{"formula": "Zn2SnO4 (P4122) doped with 1.5×10^21 cm^-3 W on Sn sites (12.5% substitution)", "case": "periodically repeated neutral dopants, lattice constants fixed at the undoped r2SCAN values, no SOC", "xc": "r²SCAN", "remark": "not checked against measurements; dopant states pin the Fermi level, so the carrier count is an estimate", "atom-projected weight of W at the conduction band edge EC [%]": 3.2, "minority-spin CBM minus majority-spin CBM [eV]": 0.041}